Computed values

crystal, space group, measured, method, remark, E_form [eV atom⁻¹]
rock-salt CTa, -, formation enthalpy -144.1 kJ/mol (298 K), GGA-PBE, doubtful: it includes the strain energy of another functional's geometry, -0.64
SSeSn, Imma, -, GGA-PBE, -, -0.34
Ca2Cl2P2Sn, Pm, -, LDA, -, -1.29
Al3Sn, I4/mmm, -, GGA-PBE, -, 0.18